{"formula": "the reaction Ru(Me-amd)2(CO)2* → Ru(Me-amd)2(CO)* + CO* on Ru(10-15) precovered with 1.8 Me-amd per nm²", "case": "1.69 nm² cell, Me-amd: N,N'-dimethylacetamidinate", "xc": "r²SCAN+rVV10//rev-vdW-DF2", "remark": "the same calculation in rev-vdW-DF2 missed its lab check on clean surfaces' barriers; it binds differently on the clean surface", "energy of the transition state less that on the clean surface, both relative to the gas [eV]": 1.69}
{"formula": "reaction MoCp(CO)2(NO)* → MoCp(CO)2* + NO* on Mo(321) precovered with 10.8 H per nm²", "case": "in-plane cell area 1.67 nm²", "xc": "rev-vdW-DF2", "remark": "this method missed its lab check on clean surfaces' barriers; a lower path, on which other bonds change too, may exist; the clean surface's value is doubtful", "energy of the transition state less that on the clean surface, both relative to the gas [eV]": 1.80}
{"formula": "the reaction Si2Cl6* → SiCl2SiCl3* + Cl* on Si-terminated CoSi2(111) precovered with 1.3 iPr-amd per nm²", "case": "1.49 nm² cell, iPr-amd: N,N'-diisopropylacetamidinate", "xc": "r²SCAN+rVV10//rev-vdW-DF2", "remark": "the same calculation in rev-vdW-DF2 missed its lab check on clean surfaces' barriers; the clean surface's cell may differ in width", "energy of the transition state less that on the clean surface, both relative to the gas [eV]": -0.25}
{"formula": "reaction Ir(CH2CHCHCH2)(Cp)* → Ir(CH2CHCHCH2)* + (Cp)* on Ir(211) precovered with 1.6 (Cp) per nm²", "case": "in-plane cell area 1.82 nm²", "xc": "rev-vdW-DF2", "remark": "this method missed its lab check on clean surfaces' barriers; the barrier may be too high, as the path starts above the reactants' lowest state; the clean surface was searched harder than the layer; DFT didn't follow the whole path; the clean surface's value is doubtful; it binds differently on the clean surface", "energy of the transition state less that on the clean surface, both relative to the gas [eV]": 2.16}
{"formula": "the reaction Al(CH3)3* → Al(CH3)2* + CH3* on Al/Sc-terminated Al3Sc(111) precovered with 5.2 I per nm²", "case": "1.16 nm² cell", "xc": "RPBE//rev-vdW-DF2", "remark": "the layer rearranges into a higher form than its reference, and a lower one may exist; it binds differently on the clean surface", "energy of the transition state less that on the clean surface, both relative to the gas [eV]": 1.44}
{"formula": "HCHO* dissociation to HCO* and H* on Rh(111) with 1.9 preadsorbed methylcyclopentadienyl groups per nm²", "case": "in-plane cell area 1.57 nm²", "xc": "RPBE//rev-vdW-DF2", "remark": "the clean surface's cell may differ in width", "energy of the transition state less that on the clean surface, both relative to the gas [eV]": 0.08}
{"formula": "surface reaction Al(CH3)2Cl* → Al(CH3)2* + Cl* over Al-terminated Al3Ta(110) with a preadsorbed Cl density of 8.6 per nm²", "case": "in-plane cell area 1.4 nm²", "xc": "r²SCAN+rVV10//rev-vdW-DF2", "remark": "the same calculation in rev-vdW-DF2 missed its lab check on clean surfaces' barriers; the layer has a lower arrangement that the search missed; the surface itself rearranges; the layer rearranges into a higher form than its reference, and a lower one may exist; may include a further rebuilding of the surface; the clean surface was searched harder than the layer; the clean surface's value is doubtful", "energy of the transition state less that on the clean surface, both relative to the gas [eV]": 2.81}
{"formula": "the reaction AlH(CH3)2* → Al(CH3)2* + H* on Al-terminated Al3Ti(110) precovered with 3.6 N(CH3)2 per nm²", "case": "1.4 nm² cell", "xc": "RPBE//rev-vdW-DF2", "remark": "the layer rearranges into a higher form than its reference, and a lower one may exist; only an estimate, as no saddle converged; it binds differently on the clean surface", "energy of the transition state less that on the clean surface, both relative to the gas [eV]": 0.46}
{"formula": "reaction Ru(C6H6)(chd)* → Ru(cyclo[CH2CHCHCHCHCH])(C6H6)* + H* on Al-terminated RuAl(100) precovered with 16.1 H per nm²", "case": "1.61 nm² cell, chd: 1,3-cyclohexadiene", "xc": "RPBE//rev-vdW-DF2", "remark": "DFT didn't follow the whole path; it binds differently on the clean surface", "energy of the transition state less that on the clean surface, both relative to the gas [eV]": 0.75}
{"formula": "the reaction SiH3CH3* → SiH2CH3* + H* on Ni/Si-terminated NiSi(111) precovered with 1.9 Me-amd per nm²", "case": "1.54 nm² cell, Me-amd: N,N'-dimethylacetamidinate", "xc": "rev-vdW-DF2", "remark": "this method missed its lab check on clean surfaces' barriers; the search may have missed a lower arrangement of the layer; the clean surface's cell may differ in width; it binds differently on the clean surface", "energy of the transition state less that on the clean surface, both relative to the gas [eV]": 0.22}
{"formula": "splitting of surface-bound HCO into adsorbed CH and one oxygen adatom on the silicon-terminated (110) face of Mo3Si precovered with 11.1 carbon atoms per square nanometer", "case": "in-plane cell area 1.35 nm²", "xc": "optB88-vdW//rev-vdW-DF2", "remark": "the same calculation in rev-vdW-DF2 missed its lab check on clean surfaces' barriers; the layer has a lower arrangement that the search missed; the surface itself rearranges; counts from the reactant's rearranged layer; may include a further rebuilding of the surface", "energy of the transition state less that on the clean surface, both relative to the gas [eV]": -0.16}
{"formula": "reaction Ti(N(CH3)2)3(Cp)* → Ti(CH3NCH2)(N(CH3)2)2(Cp)* + H* on Si-terminated C54-TiSi2(111) precovered with 3.3 N(CH3)2 per nm²", "case": "in-plane cell area 1.82 nm²", "xc": "optB88-vdW//rev-vdW-DF2", "remark": "the same calculation in rev-vdW-DF2 missed its lab check on clean surfaces' barriers; the surface itself rearranges; it binds differently on the clean surface", "energy of the transition state less that on the clean surface, both relative to the gas [eV]": 0.67}
{"formula": "reaction Cu(hfac)(vtms)* → Cu(CF3C(O)CC(CF3)O)(vtms)* + H* on Al-terminated θ-CuAl2(001) precovered with 1.6 CH3CH(CH2)CH3 per nm²", "case": "1.83 nm² cell, hfac: hexafluoroacetylacetonate, vtms: vinyltrimethylsilane, SiC5H12", "xc": "optB88-vdW//rev-vdW-DF2", "remark": "the same calculation in rev-vdW-DF2 missed its lab check on clean surfaces' barriers; the layer has a lower arrangement that the search missed; the clean surface was searched harder than the layer; the clean surface's value is doubtful; it binds differently on the clean surface", "energy of the transition state less that on the clean surface, both relative to the gas [eV]": 0.37}
{"formula": "AlH(CH3)2(ads) → Al(CH3)2(ads) + H(ads) over Cp-precovered (2.4 per nm²) Al/Ni-terminated NiAl(110)", "case": "in-plane cell area 1.64 nm²", "xc": "r²SCAN+rVV10//rev-vdW-DF2", "remark": "the same calculation in rev-vdW-DF2 missed its lab check on clean surfaces' barriers; the layer rearranges into a higher form than its reference, and a lower one may exist; the search may have missed a lower arrangement of the layer; the clean surface's cell may differ in width", "energy of the transition state less that on the clean surface, both relative to the gas [eV]": 0.10}
{"formula": "reaction H2* → 2 H* on Si-terminated TaSi2(10-12) precovered with 15.7 H per nm²", "case": "in-plane cell area 1.53 nm²", "xc": "rev-vdW-DF2", "remark": "this method missed its lab check on clean surfaces' barriers; the layer has a lower arrangement that the search missed; the surface itself rearranges; counts from the reactant's rearranged layer; the search may have missed a lower arrangement of the layer; DFT didn't follow the whole path; the clean surface's value is doubtful", "energy of the transition state less that on the clean surface, both relative to the gas [eV]": 0.45}
{"formula": "dissociation of adsorbed SiH3CH3 into adsorbed SiH2CH3 and H on Cl-covered, Si-terminated tetragonal MoSi2(112) (8.1 Cl nm⁻²)", "case": "in-plane cell area 1.24 nm²", "xc": "optB88-vdW//rev-vdW-DF2", "remark": "the same calculation in rev-vdW-DF2 missed its lab check on clean surfaces' barriers; the layer has a lower arrangement that the search missed; the surface itself rearranges; the layer rearranges into a higher form than its reference, and a lower one may exist; may include a further rebuilding of the surface; it binds differently on the clean surface", "energy of the transition state less that on the clean surface, both relative to the gas [eV]": 1.32}
{"formula": "SiH4_ads + Br_ads → SiH3_ads + HBr_ads on the Si-terminated tetragonal WSi2(112) surface pre-covered by 6.4 bromine atoms per square nanometre", "case": "in-plane cell area 1.24 nm²", "xc": "r²SCAN+rVV10//rev-vdW-DF2", "remark": "the same calculation in rev-vdW-DF2 missed its lab check on clean surfaces' barriers; the layer has a lower arrangement that the search missed; the barrier may be too high, as the path starts above the reactants' lowest state; the surface itself rearranges; the layer rearranges into a higher form than its reference, and a lower one may exist", "energy of the transition state less that on the clean surface, both relative to the gas [eV]": 1.78}
{"formula": "reaction HN(CH3)2* → N(CH3)2* + H* on Al-terminated γ-TiAl(110) precovered with 8.8 C per nm²", "case": "in-plane cell area 1.37 nm²", "xc": "r²SCAN+rVV10//rev-vdW-DF2", "remark": "the same calculation in rev-vdW-DF2 missed its lab check on clean surfaces' barriers; the layer has a lower arrangement that the search missed; the surface itself rearranges; counts from the reactant's rearranged layer; may include a further rebuilding of the surface; the layer is metastable; the slab's lower magnetic state isn't used", "energy of the transition state less that on the clean surface, both relative to the gas [eV]": -1.36}
{"formula": "the reaction HF* → F* + H* on Al/Ir-terminated IrAl(110) precovered with 11.7 F per nm²", "case": "1.02 nm² cell", "xc": "optB88-vdW//rev-vdW-DF2", "remark": "the same calculation in rev-vdW-DF2 missed its lab check on clean surfaces' barriers; the layer has a lower arrangement that the search missed; the surface itself rearranges; counts from the reactant's rearranged layer; the top may be too high, as its layer is in a higher form than the reactant's; may include a further rebuilding of the surface", "energy of the transition state less that on the clean surface, both relative to the gas [eV]": 0.35}
{"formula": "reaction Si2H6* → 2 SiH3* on Co/Si-terminated CoSi(100) precovered with 13.7 Si per nm²", "case": "in-plane cell area 1.17 nm²", "xc": "r²SCAN+rVV10//rev-vdW-DF2", "remark": "the same calculation in rev-vdW-DF2 missed its lab check on clean surfaces' barriers; the slab's lower magnetic state isn't used; it binds differently on the clean surface", "energy of the transition state less that on the clean surface, both relative to the gas [eV]": 2.63}
{"formula": "elementary step SiH3CH3* → SiH2CH3* + H* on the Rh-precovered (20.2 per nm²) Si-terminated RhSi(011) surface of MnP type, axes b < a < c", "case": "in-plane cell area 1.58 nm²", "xc": "RPBE//rev-vdW-DF2", "remark": "the saddle has no imaginary mode on a rigid slab; the saddle is mainly another motion than the bond's breaking; further bonds break past the saddle; it binds differently on the clean surface", "energy of the transition state less that on the clean surface, both relative to the gas [eV]": -0.63}
{"formula": "the reaction SiH3N(CH3)2* → SiH2N(CH3)2* + H* on Si-terminated NiSi2(111) precovered with 15.6 Ni per nm²", "case": "1.15 nm² cell", "xc": "r²SCAN+rVV10//rev-vdW-DF2", "remark": "the same calculation in rev-vdW-DF2 missed its lab check on clean surfaces' barriers; it binds differently on the clean surface", "energy of the transition state less that on the clean surface, both relative to the gas [eV]": -1.54}
{"formula": "surface reaction Si3H8* → SiH3SiH2SiH2* + H* on silicon-terminated NbSi2(10-12) precovered with 3.9 N(CH3)2/nm²", "case": "in-plane cell area 1.53 nm²", "xc": "RPBE//rev-vdW-DF2", "remark": "the surface itself rearranges; the layer rearranges into a higher form than its reference, and a lower one may exist; it binds differently on the clean surface", "energy of the transition state less that on the clean surface, both relative to the gas [eV]": 1.59}